{"formula": "rhombohedral intermetallic Ti₂Pd₂Sn", "sg": "R3̄m, no. 166", "xc": "PBEsol+DMFT", "maximum PM-phase persistent d-shell moment [μB]": 0.511, "largest instantaneous d-shell moment m_inst [μB]": 1.705, "quasiparticle mass enhancement": 1.462}
{"formula": "MgRuO4", "sg": "P21/c", "case": "(001) surface, 5.0 Å film", "xc": "PBEsol+DMFT", "maximum PM-phase persistent d-shell moment [μB]": 1.243, "largest instantaneous d-shell moment m_inst [μB]": 1.960}